First-principles data

Ba3Bi2O8 [R-3m] was studied in hybrid DFT (HSE06), where its calculated least direct gap equals 2.93 eV, its calculated band gap with spin-orbit coupling equals 2.94 eV and its calculated least direct gap with spin-orbit coupling equals 2.94 eV.
MnCu₄Cl₆F [F-43m, cubic] was studied in DFT (r2SCAN), where its mean spins with what they induce (Mn) equals 3.99 μB.
Within DFT (r2SCAN), Ti2CrRu [P4/mmm] is found to have an energy of formation of -0.4 eV per atom.
Within DFT (r2SCAN), Sr₂Pd₆InSb (strontium palladium indium antimonide) [C2/m, monoclinic] is found to have a states at the Fermi level of 0.46 per eV per atom.
Ca₂Rh₄Ga₃Ge (calcium rhodium gallium germanide) [P-4m2, tetragonal] was studied in DFT (r2SCAN), where its colour CIELAB (L*) equals 82, its colour CIELAB (a*) equals -1, its colour CIELAB (b*) equals 3 and its colour CIELAB (C*) equals 3.
Sc₂MgHfAs₄ (scandium magnesium hafnium arsenide) [P2/m, monoclinic] was studied in DFT (r2SCAN), where its energy of formation equals -1.2 eV per atom.
CaLaAuGe (calcium lanthanum gold germanide) [F-43m, cubic] was studied in DFT (r2SCAN), where its elastic constant (C11) equals 111 GPa, its elastic constant (C12) equals 37.9 GPa and its elastic constant (C44) equals 24.1 GPa.
Within DFT (r2SCAN), intermetallic ScHf₂Ru₃ [P-3m1, trigonal] is found to have a plasma frequency of 5.29 eV, a rms Fermi velocity of 8.05 ×10⁵ m/s, a resistivity times mean free path of 14.5 ×10⁻¹⁶ Ω m², a lowest plasma frequency of 5.16 eV, a highest plasma frequency of 5.34 eV and a resistivity times mean free path along best axis of 14.2 ×10⁻¹⁶ Ω m².
EuBaNaSi₃O₉ [P2₁2₁2₁, orthorhombic] was studied in DFT (r2SCAN), where its quadrupole coupling size (Ba) equals 44.3 MHz and its highest NQR line (Ba) equals 23.6 MHz.
Within r2SCAN+rVV10, C₂₂H₂₉BO₄ [P1, triclinic] is found to have an electron density of states mass of 5.4 m_e, an effective density of conduction states at 300 K of 3.2e+20 per cm³, a distance to the next conduction band of 0.74 eV, a hole mass of 8.2 m_e, a hole density of states mass of 10 m_e and an effective density of valence states at 300 K of 8.1e+20 per cm³.
IrSbSe₄ [C2/m, monoclinic] was studied in r2SCAN+rVV10 shifted to the HSE06 gap, where its calculated onset above band gap equals 0.17 eV, its onset of direct absorption at 10 per μm equals 1.67 eV, its direct absorption at 589 nm equals 29 per μm and its efficiency of an ideal solar cell 0.5 μm thick by direct absorption equals 26.3 %.
Within DFT (r2SCAN), Cr₂Ir₃B₅ (chromium iridium boride) [Imm2, orthorhombic] is found to have a shear modulus of 165 GPa, a Young's modulus of 409 GPa, a Poisson ratio of 0.24, a density of 12.2 g/cm³, a hydrostatic bulk modulus of 262 GPa and a universal anisotropy index of 0.31.
akimotoite (magnesium metasilicate) [R-3, rhombohedral] was studied in r2SCAN + spin-orbit coupling, where its valence spin splitting equals 0.00 meV, its valence spin splitting coefficient α equals 0.00 eV Å, its conduction spin splitting equals 0.00 meV and its conduction spin splitting coefficient α equals 0.00 eV Å.
LaAgTiO4 [P4/nmm] was studied in hybrid DFT (HSE06), where its calculated band gap equals 3.1 eV.
Within DFT (r2SCAN), Co₂Y₂SiC [Immm, orthorhombic] is found to have a states at the Fermi level per eV per atom of its element (Y 4d) of 0.20, a states at the Fermi level per eV per atom of its element (Co 3d) of 0.22, a states at the Fermi level per eV per atom of its element (Si 3p) of 0.11 and a states at the Fermi level per eV per atom of its element (C 2p) of 0.076.
Within r2SCAN+rVV10 shifted to the HSE06 gap, SrCa5Te6 [C2/m] is found to have a refractive index at long wavelengths of 2.41, an electronic permittivity of 5.82, a refractive index at 589 nm of 2.59, a birefringence at long wavelengths of 0.000, a birefringence at 589 nm of 0.000 and an onset of direct absorption at 1 per μm of 3.35 eV.
Bi₂GeTe₄ [R-3m, rhombohedral] was studied in r2SCAN+rVV10, where its electrons per atom (filled shells, Bi 6s) equals 2.0, its band centre from the valence band top (filled shells, Bi 6s) equals -10.93 eV, its electrons per atom (filled shells, Bi 6p) equals 2.6, its electrons per atom (filled shells, Ge 4s) equals 1.9, its band centre from the valence band top (filled shells, Ge 4s) equals -7.18 eV and its electrons per atom (filled shells, Ge 4p) equals 2.1.
Within DFT (r2SCAN), intermetallic Ti₃NiZn₂ [P4mm, tetragonal] is found to have an energy of formation of -0.3 eV per atom.
Pd₃Sb (palladium antimonide) [I4/mmm, tetragonal] was studied in DFT (r2SCAN), where its field gradient Vzz (Sb) equals -2.45 ×10²¹ V/m², its field gradient's asymmetry (Sb) equals 0.00, its quadrupole coupling size (Sb) equals 32.2 MHz and its highest NQR line (Sb) equals 9.65 MHz.
Within r2SCAN+rVV10, La₅Pt₂N₂ (lanthanum platinum nitride) [Ima2, orthorhombic] is found to have an electrons per atom (filled shells, N 2p) of 3.9 and a band centre from the Fermi level (filled shells, N 2p) of -2.79 eV.
Within DFT (r2SCAN), intermetallic NbPdBi [I4/mmm, tetragonal] is found to have a volume of 20 Å³ per atom.
intermetallic Sc₂RuGa [P4/mmm, tetragonal] was studied in DFT (r2SCAN), where its unscreened plasma energy of free electrons equals 4.82 eV, its least unscreened plasma energy over polarisations equals 4.48 eV, its lowest plasmon equals 13.73 eV, its sunlight absorbed by an opaque piece equals 46 %, its daylight through a 10 nm film equals 23 % and its width of hyperbolic range equals 0.00 eV.
barium rhenium hydride (BaReH₉) [Cmcm, orthorhombic] was studied in DFT (r2SCAN), where its distance to the next valence band equals 0.06 eV.
Within DFT (r2SCAN), SrSc2Ni3 [P4/mmm] is found to have a width of hyperbolic range of 0.00 eV and a mean interband ε2 from 800 to 2500 nm of 26.